Simulation summary

[DFT-r2SCAN] lithium hexafluoroarsenate (R-3), temperature: 300 K: lattice thermal conductivity = 1.9 W/(m K), isotopically pure lattice thermal conductivity = 1.9 W/(m K), lattice thermal conductivity in 100 nm grains = 1.7 W/(m K), lattice thermal diffusivity = 0.70 mm²/s, isochoric heat capacity = 2.77 MJ/(m³ K), heat capacity weighted anharmonic linewidth percent of frequency = 7.0